DFT results

We ran HSE06 ΔSCF on r2SCAN+rVV10 geometries on a surface In atom (bonded to 4 O, and to O of the adsorbate; 1.4 Å below the adsorbate-free surface's top heavy atom) beside reacted CO2 (turned into CHO3 (with OH from the slab, on In and Zn)) on amorphous InGaZnO4 with 6.9 OH per nm² (coverage 0.86 per nm²) (remark: its lab check passed, but had no case like this; one small patch, and a learned potential made the glass; the surface is metastable, as it has a lower form; its calibration, in a metal, may not carry over; other products may be lower) and found that its core-level In 3d5/2 binding energy (from the vacuum level of the adsorbate-free surface, calibrated to one measured line) is 449.94 eV. We ran HSE06 ΔSCF on r2SCAN+rVV10 geometries on a surface In atom (bonded to 4 F and 3 O; 2.1 Å below the surface's top heavy atom) of fluorinated bixbyite In2O3(111), with 10.1 F per nm² (remark: its lab check passed, but had no case like this; one of several forms of this termination; its calibration, in a metal, may not carry over) and found that its core-level In 3d5/2 binding energy (from the vacuum level, calibrated to one measured line) is 451.68 eV.